Calculated properties

Co3Sn3Ge3IrTe6 [R-3], temperature: 300, bands: hse06, carriers: electrons, doping: 19
functional: strained cells' levels (r2SCAN, without spin-orbit coupling)
electron DP constant: 2.8 eV

ZrNbCu [P4/nmm]
functional: r²SCAN
computed band gap: 0.0 eV